Calculated properties

1. CdGeAsP (space group I212121, #24): HSE06 median optical excitation energy 4.165 eV
2. Zn6GeO8 (space group Fm-3m, #225): MACE-MPA-0 (machine-learned potential) V/N 10.8 Å^3/atom
3. Co2PtNi (space group I4/mmm, #139): PBEsol (remark: without LO-TO splitting) top zone-centre optical mode 257 cm-1
4. RbLiSiF6 (space group P312, #149), neutral oxygen interstitial defect (O_i), pure-element reservoirs, 27-atom supercell: PBEsol formation enthalpy 2.44 eV
5. CoPt5 (0 1 0) (space group Cmmm, #65), thickness t = 5.8 Å: PBEsol (remark: doubtful) spin polarisation near the Fermi level -36.58 %
6. NaBC (space group P-6m2): r²SCAN polycrystalline shear modulus in the Voigt-Reuss-Hill approximation 116.9 GPa, aggregate Young's modulus Y (VRH) 275.8 GPa, single-crystal elastic constant C11 508.3 GPa, single-crystal elastic constant C12 71.74 GPa, single-crystal elastic constant C13 3.40 GPa, single-crystal elastic constant C33 231.8 GPa
7. SrFeN2 (0 1 0) (space group P21/c, #14), thickness t = 15.3 Å: r²SCAN E_surf 1.05 J/m²
8. Cs4MgAs2 (space group R-3m): r²SCAN V/N 49.2 Å^3/atom
9. Cs4RbCuSb2 (space group R-3m): PBEsol CBM effective mass 0.20 m₀
10. UPTe (space group I4/mmm, #139): PBEsol N(E) within ~0.2 eV of EF 2.005 states/eV per atom, spin polarisation near the Fermi level 72.38 %, max. atomic spin moment ms 1.322 μ_B [measured: ordered moment 1.4 μB (UGeTe type, for U)]
11. RhCoZnGa (space group F-43m), Pb substituting for Ga, 1 in 8: HSE06 N(E) within ~0.4 eV of EF 0.275 states/eV per atom
12. RbTl2Tb3S6 (space group C2/m, #12): PBEsol density ρ 6.279 g/cm^3, average nearest-neighbour interatomic distance 2.843 Å, lattice constant a 6.923 Å, length of lattice vector b 11.99 Å, c 7.765 Å, β angle of the conventional unit cell 107.3 deg
13. GaAlNSb (0 1 0) (space group Cc, #9), thickness t = 7.5 Å: MS1 ionization energy 4.47 eV
14. Ni3AlAg2Cu9 (space group Cm, #8): EAM (force field) polycrystalline transverse sound velocity 1.784 km/s, θD from the mean sound velocity 255.7 K
15. PdAg3 (space group P63/mmc, #194), lithium replacing silver (LiAg), 1 in every 18 substituted: HSE06 substitutional energy -0.66 eV
16. Te (0001) (space group P3121, #152), thickness t = 6.0 Å: LDA E_vac − E_CBM 5.05 eV [measured: Te (P3121): electron affinity 4.6 eV]
17. KNaTeBr6 (space group P312, #149), neutral lithium interstitial defect (Li_i), cell size N_atoms = 27: TASK net magnetic moment of the simulation cell (spin only) 1 μ_B, max. atomic spin moment ms 0.135 μ_B
18. HfPd2In (space group P4/mmm), neutral Hf-on-Pd antisite, 32-atom cell: HISS N(E) within ~0.4 eV of EF 0.354 states/eV per atom
19. La2Mo2O7 (space group I41/amd, #141): r²SCAN N(E) within ~0.4 eV of EF 0.230 states/eV per atom, spin polarisation near the Fermi level 99.98 %, max. atomic spin moment ms 1.353 μ_B
20. Fe2Pd5Au (space group Pbam), neutral Pd vacancy (site 1 of 3), 32-atom cell, from the pure elements: MACE-MPA-0 (machine-learned potential) formation enthalpy 1.43 eV
21. Cs3Ag2Cl3Br2 (space group Fmmm), I substituting for Cl (next to 6 Cs), 1 in 9: LDA (remark: doubtful: it includes the strain energy of another functional's geometry) substitutional energy 0.45 eV
22. GaGe2Sb (space group I-42d), neutral Sb-on-Ga antisite, 32-atom cell: r²SCAN N(E) within ~0.4 eV of EF 0.270 states/eV per atom
23. ordered Ta0.375Nb0.625Co (space group Cm, #8): HSE06 (remark: doubtful: it includes the strain energy of another functional's geometry) formation energy referenced to the Cmcm phases of TaCo and NbCo -0.415 meV/atom
24. ordered HfZr0.5Ti0.5N (0 1 0) (space group Amm2, #38), thickness t = 7.5 Å: r²SCAN average nearest-neighbour interatomic distance 2.155 Å, distance between the top and bottom atomic planes of the slab 6.499 Å, shortest interatomic distance 2.090 Å
25. HfSi (space group C2/c, #15): LAK calculated VBM–CBM gap 0.00 eV
26. Fe7Ni (space group I4/mmm), neutral Ni-on-Fe antisite (site 2 of 3), 32-atom cell, Fe-rich: MACE-MPA-0 (machine-learned potential) formation enthalpy -0.10 eV
27. LiYCu2P2 (10-10) (space group P-3m1, #164), thickness t = 3.4 Å: optB88-vdW WF 4.00 eV
28. RbHS (space group P21/m), neutral H vacancy, 36-atom cell: HSE06 (remark: doubtful: differences from other cells or methods may come from unequal k-meshes, smearings or other settings) max. atomic spin moment ms 0.510 μ_B
29. Zr3HfTi2Pd6 (space group Cmmm, #65): r²SCAN bulk elastic modulus 150 GPa
30. Ti2Ta2Ru3Cu (space group R3m, #160), platinum replacing copper (PtCu), 1 in every 4 substituted: HSEsol N(E) within ~0.4 eV of EF 0.420 states/eV per atom
31. Sc3GaO, slab model of the (110) surface, roughly 13 angstroms thick, using the ordered phase's crystallographic axes: r²SCAN WF 3.09 eV
32. TiIn3Al4N8 (space group P3m1, #156): PET-OMat-S (machine-learned potential) bulk elastic modulus 143 GPa